formula, symmetry, method, remark, result
titanium(III) borate (TiBO3), No. 15, r²SCAN+U, -, calculated minimum direct energy gap 1.63 eV
GaNaF4, No. 88, r²SCAN0, -, calculated minimum direct energy gap 9.40 eV; mass per unit volume 3.89 g cm⁻³; ΔE vs. competing phases 49 meV/atom
Al2BeS4, No. 227, HSEsol, -, calculated minimum direct energy gap 3.12 eV; mass per unit volume 2.82 g cm⁻³; ΔE vs. competing phases -1 meV/atom
NiCo4Hf3B2, No. 127, r²SCAN, -, net magnetic moment μ 0.32 μB/atom
CuMn2RbSb2, No. 129, r²SCAN, -, net magnetic moment μ 0.00 μB/atom
RuTiTe, No. 216, r²SCAN, -, enthalpy of formation -0.69 eV/atom
ScCu3S3, No. 148, HSE, -, volume per atom 16.6 Å3/atom
MnSr2OF5, No. 12, r²SCAN+U, the magnetic order is undecided, largest atomic magnetic moment 3.42 μ_B; magnetization 0.41 T; energy of the lowest non-ferromagnetic order relative to the ferromagnetic state 0.1 meV per magnetic atom